{"compound": "reaction Al(EtCp)Cl* → Al(EtCp)* + Cl* on Al/Co-terminated CoAl(110)", "method": "harmonic transition-state theory on rev-vdW-DF2", "remark": "this method missed its lab check on barriers; an adsorbate's ring lies on the surface, and has nearly left its metal; the barrier may be too low, as DFT didn't follow the whole path", "log₁₀ of the forward rate constant k_f (s⁻¹) at 200 °C": 3.1, "log₁₀ of the forward rate constant k_f (s⁻¹) at 300 °C": 4.7, "log₁₀ of the forward rate constant k_f (s⁻¹) at 400 °C": 5.8}